| Crystal | Symmetry | Case | Theory | Remark | Substitution energy [eV] |
|---|---|---|---|---|---|
| SnLa2BaO6 | P21/c | point defect Pb_Sn, 1 in 4 | PBEsol+D3 | doubtful: it includes the strain energy of another functional's geometry | 2.5 |
| Re6Cs4Se13 | C2/c | point defect Os_Re (site 2 of 3), 1 in 12 | AM05 | doubtful: it includes the strain energy of another functional's geometry | 1.2 |
| Mo2MgO5 | Cmcm | point defect Cl_O (next to 1 Mg and 3 Mo), 1 in 30 | r2SCAN+D3(BJ)-ATM | doubtful: the cells may differ in a second way, such as a distortion that only some of them made, so their differences needn't come from the stated change | 1.7 |
| Ga2Au | I4/mmm | point defect Sn_Ga, under -1% of biaxial strain in the (001) plane, 1 in 16 | PET-OMAD-S (machine-learned potential) | - | 0.4 |